{"formula": "MoCl5 adsorbed on Ge(100)-(2×1), with one OH and one H on each dimer, and every OH on the same side of the row", "case": "coverage 0.78 per nm², intact", "xc": "r2SCAN+rVV10", "remark": "a bond of the surface opens", "shortest bond from adsorbate Mo to surface O [Å]": 1.81, "shortest hydrogen bond (O-H···Cl, from the surface's H to the acceptor) [Å]": 2.13, "largest change in Mo-Cl bond length on adsorption [Å]": 0.321}
{"formula": "Si–O bond cleavage in the aluminum silicate cluster model SiF₃–OAl(OH)₂(H₂O) by F⁻ in aqueous solution", "case": "explicit solvation by 3 further H2O, 1 mol dm⁻³ etchant, by an associative mechanism", "xc": "LC-ωPBE-D3(BJ)/SMD//B3LYP-D4", "remark": "this method missed its lab check; the metal has fewer neighbors than in many solids, so may react far more easily than its film; the metal may hold too few waters; forms with a further bridge, which can be much lower, were left out", "Gibbs energy barrier at 25 °C (largest rise from the reactants or any minimum reached first) [kJ/mol]": 34.2, "log10 of the Eyring rate per bond in s⁻¹ (25 °C, 1 mol/L of etchant)": 6.8}
{"formula": "rutile O₂Ti", "case": "chromium substitutional on titanium (CrTi), charge +1, spin 1/2, about C1 symmetry, nucleus: Ti with 6 O at 1.92 to 2.00 Å, 2.96 Å from the atom with the most spin", "xc": "HSE06 hybrid DFT", "remark": "hardly checked against measurements for such a metal", "principal ⁴⁷Ti hyperfine value (smallest in size) [MHz]": -6.27, "principal ⁴⁷Ti hyperfine value (middle in size) [MHz]": -6.98, "principal ⁴⁷Ti hyperfine value (largest in size) [MHz]": -8.40, "core-polarization part of the isotropic ⁴⁷Ti hyperfine coupling [MHz]": 0.21}
{"formula": "isolated Sn adatom at a close-packed step edge of Nb(110)", "xc": "transition-state theory on r2SCAN+rVV10 with PBEsol's prefactor", "remark": "this method missed its lab check on barriers; the slab's magnetism may be an artefact", "rate per path of hopping along the step's foot (25 °C) [s⁻¹]": 130000, "rate per path of hopping along the step's foot (100 °C) [s⁻¹]": 3.6e+06, "rate per path of hopping along the step's foot (250 °C) [s⁻¹]": 1.6e+08, "rate per path of hopping along the step's foot (400 °C) [s⁻¹]": 1.3e+09}
{"formula": "amorphous indium gallium zinc oxide with an atomic ratio of In:Ga:Zn = 5:1:3", "case": "In atom (bonded to 6 O; 3.71 Å from the defect) at an O vacancy with one H 2.4 Å away (charge -1; as H on metal; the missing O was bonded to 2 In, 1 Ga and 1 Zn; the metals nearest to the vacant site are In at 1.5 Å, In at 1.8 Å, Zn at 2.6 Å, Ga at 2.9 Å and Zn at 3.7 Å)", "xc": "HSE06 on r2SCAN geometries", "remark": "such values missed their lab check, which had only other elements; a learned potential made the glass; it may ionize in a larger cell; metals trap two of the electrons, and in HSE06 such forms are almost never as stable as charge +1", "quadrupole coupling C_Q of ¹¹⁵In [MHz]": 134}
{"formula": "reaction Al(N(CH3)2)(acac)* → Al(acac)* + N(CH3)2* on Al-terminated Ni2Al3(10-11)", "case": "acac: acetylacetonate", "xc": "RPBE//rev-vdW-DF2", "activation barrier from the adsorbed reactant [eV]": 0.81}
{"formula": "complex of one oxygen vacancy and 2 fluorine atoms near the interface of orthorhombic-phase HfO₂(100) on amorphous SiO₂", "case": "at a depth of 0.3 Å in orthorhombic HfO₂, measured from interface 1", "xc": "r2SCAN meta-GGA", "remark": "one site in one model; includes a wider rearrangement of the stack; not checked against measurements", "binding energy (positive if bound) relative to 2 free F atoms (charge +1 before and after) [eV]": 9.26}
{"formula": "thermal ALD of TiAl on Al-terminated γ-TiAl(110) from TiCpCl3, then Al(C2H5)3", "case": "doses: 10 Pa for 2 s then 100 Pa for 10 s, with 5 s purges", "xc": "a mean-field microkinetic model on optB88-vdW//rev-vdW-DF2 (worse than guessing on published processes)", "remark": "this model missed its lab check; the model has no sink for the precursor's carbon, so any that stays limits growth; no growth of TiAl, with solid TiC favoured; that may be false, as this functional puts deposition too far uphill", "net Al growth per cycle (100 °C) [atoms/nm²]": 0.00, "net Ti growth per cycle (100 °C) [atoms/nm²]": 0.00, "net Al growth per cycle (200 °C) [atoms/nm²]": 0.0074, "net Ti growth per cycle (200 °C) [atoms/nm²]": 0.00}
{"formula": "the fourth transition state in the aqueous cleavage of the Si-N bond of Si(NH2)3-N(SiH3)2 (a cluster model of silicon nitride) by water (helped by acetic acid)", "case": "3 further explicit waters, etchant at 1 mol/L, associative path; at this point: Si-N breaks", "xc": "B3LYP-D4/C-PCM", "Si-N distance (bond to the leaving group) [Å]": 2.438, "magnitude of the imaginary frequency [cm-1]": 149}
{"formula": "Mg-doped rock-salt SrO (4 Mg replacing Sr in 16 formula units)", "case": "single stress-free SQS, space group P1, pseudocubic axes a ≤ b ≤ c, single-domain response at 0 K and constant strain", "xc": "DFT-LDA", "remark": "the same calculation in r2SCAN+rVV10 missed its lab check", "mean static permittivity": 22.8, "static permittivity along a": 28.0, "static permittivity along b": 18.9, "static permittivity along c": 21.7}
{"formula": "Mo(110)-(2×1)-O with O in threefold hollows at half-monolayer coverage", "case": "band of the antisymmetric Mo-O stretch of O bonded to three Mo and Si (the higher in wavenumber of 2 such; one mode per cell) at the reacting site after the step SiMe3(NMe2) → SiMe3* + NMe2*, cell area 1.1 nm²", "xc": "rev-vdW-DF2", "remark": "not checked against measurements; the product may have lower forms", "infrared intensity (per cell, field normal to the surface) [km/mol]": 0.0}
{"formula": "hydroxylated α-cristobalite SiO₂(101) (single silanols, 4.9 OH/nm²)", "case": "band of the Si-O stretch of OH bonded to Si (mixed with the bend of OH bonded to Si; motion of the slab's own bonds; the lower in wavenumber of 2 such; one mode per cell) at the reacting site before the step O-MoOCl3* + H → O-MoOCl2* + HCl (earlier: MoOCl4 binds at O-H and loses Cl as HCl), cell area 1.6 nm²", "xc": "DFT (PBEsol)", "remark": "not checked against measurements; less sure, as it couples to atoms that were held", "infrared intensity (per cell, field normal to the surface) [km/mol]": 19}